{"formula": "amorphous Al2O3 surface at a coverage of 7.2 OH per nm²", "case": "N atom (bonded to 2 C and Zr, and to Al of the surface) of intact adsorbed Zr(NMe2)4, coverage 0.45 × 10¹⁴ cm⁻²", "xc": "r2SCAN ΔSCF on r2SCAN+rVV10 geometries", "remark": "its lab check passed, but had no case like this; one small patch, and a learned potential made the glass; the surface is metastable, as it has a lower form; at best metastable, as a reacted form is lower", "N 1s binding energy (referenced to the vacuum level of the adsorbate-free surface, calibrated to one measured line) [eV]": 403.30}